First-principles data

| Compound | Symmetry | Theory | ρ_calc [g/cm³] | Mean distance to the closest neighbouring atom [angstrom] | Cell parameter a [angstrom] | Average distance from the Hg site to its 6 nearest neighbors [angstrom] |
|---|---|---|---|---|---|---|
| rhombohedral HgSbS2 | R-3m, #166 | PBE | 6.727 | 2.833 | 4.020 | 2.981 |